Calculated properties

orthorhombic Hg1 Mg1 S2 (Pna21), (010) surface plane, 8.1 Å slab | DFT-PBEsol | electron affinity: 4.22 eV
hexagonal Ba4 O9 Ta2 (P63/m), silicon atom occupying an oxygen lattice site (5-fold site), on 1 of 18 sublattice sites | DFT-PBEsol | calculated maximum bandgap in the neighbourhood of the Fermi energy: 1.898 eV | calculated HOMO-LUMO gap: 0.651 eV